Simulation summary

compound & symmetry & case & method & remark & result \\
\hline
Rh$_2$CuAl$_8$ & C2/m & - & vdW-DF2 & - & density of states within about 0.4 eV of the Fermi level 0.302 states/eV per atom \\
Li$_2$NiO$_6$I & R3 & neutral Li$_{\mathrm{I}}$, periodic cell with 40 atoms & DFT-PBEsol & - & density of states within about 0.4 eV of the Fermi level 0.302 states/eV per atom; spin polarisation near the Fermi level -51.43 %; net spin moment of the cell 8.004 μB; largest spin moment on one atom 1.115 μB \\
In2Se & P63/mmc & - & DFT-HSE06 & - & density of states within about 0.4 eV of the Fermi level 0.243 states/eV per atom \\
Ru$_2$Al$_3$ & I4/mmm & As$_{\mathrm{Al}}$ (next to 6 Al and 8 Ru), 3.7% As-doped & DFT-r2SCAN & - & density of states within about 0.4 eV of the Fermi level 0.252 states/eV per atom \\
Fe$_6$Co$_5$Pt & P-3m1 & Ru$_{\mathrm{Fe}}$ (next to 8 Co and 6 Fe), 1 out of 18 & DFT-r2SCAN & - & density of states within about 0.4 eV of the Fermi level 0.621 states/eV per atom; spin polarisation near the Fermi level -55.88 %; net spin moment of the cell 83.46 μB; largest spin moment on one atom 3.198 μB \\
Ta$_2$WRu$_9$ & P4/mmm & neutral V$_{\mathrm{Ta}}$, periodic cell with 48 atoms & r2SCAN+SOC & - & density of states within about 0.4 eV of the Fermi level 1.058 states/eV per atom \\
Ti3WGeSi7 & P2 & neutral Si vacancy (site 5 of 7), 36-atom cell & r2SCAN+SOC & - & density of states within about 0.4 eV of the Fermi level 0.352 states/eV per atom \\
Y4PtZn2Al & R-3m & Ga substituting for Zn, 1 in 8 & r2SCAN+SOC & - & density of states within about 0.4 eV of the Fermi level 0.501 states/eV per atom \\
NiAgCu$_2$ & P4/mmm & neutral V$_{\mathrm{Cu}}$, periodic cell with 32 atoms & MS0 & - & density of states within about 0.4 eV of the Fermi level 0.762 states/eV per atom \\
ZrNbCN & P3m1 & neutral V$_{\mathrm{Nb}}$, periodic cell with 36 atoms & DFT-PBEsol & - & density of states within about 0.4 eV of the Fermi level 0.269 states/eV per atom \\
Al$_4$HfZr$_2$C$_6$ & R3m & neutral V$_{\mathrm{C}}$ (site 1 of 6), periodic cell with 52 atoms & DFT-PBEsol & - & density of states within about 0.4 eV of the Fermi level 0.096 states/eV per atom \\
LaYMn$_2$Al$_6$ & Fm-3m & - & M06-SX & - & density of states within about 0.4 eV of the Fermi level 0.215 states/eV per atom \\
Ti$_5$Te$_4$ & I4/m & Li$_{\mathrm{Ti}}$ (7-fold site), 1 out of 15 & DFT-r2SCAN & - & density of states within about 0.4 eV of the Fermi level 0.871 states/eV per atom \\
Ca$_3$Sc$_2$HfAs$_6$ & C2/m & - & DFT (LDA) & - & density of states within about 0.4 eV of the Fermi level 0.429 states/eV per atom \\
Ca$_5$Mg & P-62m & - & DFT (LDA) & - & density of states within about 0.4 eV of the Fermi level 1.255 states/eV per atom \\
Rh$_4$Cu$_3$NiAl$_4$ & Amm2 & - & DFT-PBEsol & - & density of states within about 0.4 eV of the Fermi level 0.508 states/eV per atom; energy of mixing from RhCuAl and RhNiAl in the Fmmm structure 9.164 meV/atom \\
La4Ni3Sb8 & Fmm2 & neutral Ni vacancy (site 1 of 2), 30-atom cell & DFT-PBEsol & - & density of states within about 0.4 eV of the Fermi level 0.595 states/eV per atom \\
Zr$_3$CN$_2$ & P-6m2 & F$_{\mathrm{N}}$ (site 1 of 2), 1 out of 12 & HSE12s & doubtful: the average over energy may be far from the value at the Fermi level itself, and can even change the other way & density of states within about 0.4 eV of the Fermi level 0.220 states/eV per atom \\
dititanium carbide & I4$_1$/amd & Ru$_{\mathrm{Ti}}$, 1 out of 16 & TM & - & density of states within about 0.4 eV of the Fermi level 0.674 states/eV per atom \\
LaZn$_4$ & Cmcm & - & DFT-r2SCAN & - & density of states within about 0.4 eV of the Fermi level 0.547 states/eV per atom \\
CoAlSi & F-43m & Cu substituting for Co, 1 in 8 & HSE12 & - & density of states within about 0.4 eV of the Fermi level 0.406 states/eV per atom \\
CrMnPd$_6$ & P4/mmm & Fe$_{\mathrm{Mn}}$, 1 out of 4 & r2SCAN+rVV10 & - & density of states within about 0.4 eV of the Fermi level 1.042 states/eV per atom; spin polarisation near the Fermi level 19.72 %; net spin moment of the cell 32.02 μB; largest spin moment on one atom 4.277 μB \\
Heusler FeCo2Ge & Fm-3m & Cr substituting for Co, 1 in 16 & DFT-r2SCAN & doubtful & density of states within about 0.4 eV of the Fermi level 0.247 states/eV per atom; spin polarisation near the Fermi level 44.59 %; net spin moment of the cell 45 μB; largest spin moment on one atom 3.144 μB \\
PbO2 & Pnma & - & r2SCAN+rVV10 & - & density of states within about 0.4 eV of the Fermi level 0.533 states/eV per atom \\
SrMgCu$_{10}$ & Pmmm & neutral V$_{\mathrm{Cu}}$ (site 3 of 5), periodic cell with 24 atoms & DFT-r2SCAN & - & density of states within about 0.4 eV of the Fermi level 0.325 states/eV per atom \\
HfPdCuGa & F-43m & Mo substituting for Hf, 1 in 8 & DFT-HSE06 & - & density of states within about 0.4 eV of the Fermi level 0.217 states/eV per atom \\
Ba$_2$SrAg$_2$ & P4/mbm & neutral Ba$_{\mathrm{Sr}}$, periodic cell with 30 atoms & DFT-HSE06 & - & density of states within about 0.4 eV of the Fermi level 0.645 states/eV per atom \\
Mg$_3$Ir$_2$PtIn$_3$ & P-62m & neutral Pt$_{\mathrm{Ir}}$, periodic cell with 27 atoms & DFT-PBEsol & - & density of states within about 0.4 eV of the Fermi level 0.415 states/eV per atom \\
Hf$_4$ZrSe$_6$Te$_4$ & P3m1 & As$_{\mathrm{Te}}$ (site 2 of 4), 1 out of 12 & SCAN+rVV10 & - & density of states within about 0.4 eV of the Fermi level 0.192 states/eV per atom \\
Sr2Pt3ZnGe4 & P-4m2 & Co substituting for Pt (4-fold site), 16.7% Co & DFT-HSE06 & - & density of states within about 0.4 eV of the Fermi level 0.350 states/eV per atom \\
Hf$_3$Ti$_3$C$_2$N$_4$ & P3m1 & W$_{\mathrm{Hf}}$ (site 3 of 3), 1 out of 12 & DFT-HSE06 & - & density of states within about 0.4 eV of the Fermi level 0.256 states/eV per atom \\
HfGaS & P4/nmm & neutral S$_{\mathrm{Ga}}$, periodic cell with 48 atoms & DFT-HSE06 & doubtful & density of states within about 0.4 eV of the Fermi level 0.177 states/eV per atom \\